Calculated properties

formula  case  functional  remark  result
amorphous Al₂O₃ film on amorphous In₃GaZn₂O₈  O atom (bonded to 1 H at 0.97 Å and 3 Al at 1.91 to 1.99 Å; bonded to the added H; 4.6 Å into the amorphous Al2O3 from the interface) at an O vacancy with added H and F (charge +2; 1.5 Å into the amorphous Al2O3 from the interface) in a stack  HSE06 ΔSCF  atoms' shifts narrowly missed their lab check; one small model of the interface; includes a wider rearrangement of the stack  O 1s binding energy shift with respect to the same atom without the defect 3.47 eV
reactant complex of the gas-phase reaction MoCp2 + Si(OH)(OSiH3)3 → MoH(OSi(OSiH3)3)Cp2  triplet; second reactant: a molecular model of a lone silanol; surface modeled: silica  r2SCAN-D4//ωB97X-D3(BJ)  not checked against measurements  relative enthalpy at 298 K (vs. separated reactants) -43.5 kJ mol⁻¹
tetragonal strontium titanium oxide  missing Ti atom neighboring H at an interstitial site, charge -3, C1 but nearly Cs symmetry, local vibrational mode: the only one, mainly a stretch of O-H  HSE06 at r2SCAN's lattice  the perfect host has unstable modes in r2SCAN  ω_harm 3686 cm^-1
amorphous InGaZnO4 (cooled at 3 K/ps)  H atom (of a hydroxyl; nearest O at 0.972 and 2.20 Å; its O has Ga at 1.94 Å (which has 5 O), In at 2.29 Å (6 O), In at 2.62 Å (6 O)) at interstitial H (charge +1; as a hydroxyl; nearest metals Ga at 2.5 Å, In at 2.7 Å, Ga at 2.9 Å, In at 3.1 Å and Zn at 3.1 Å)  LAK on r2SCAN geometries  such values missed their lab check, which had only other elements; a learned potential made the glass  ²H quadrupole coupling constant C_Q 0.282 MHz; η (EFG) 0.07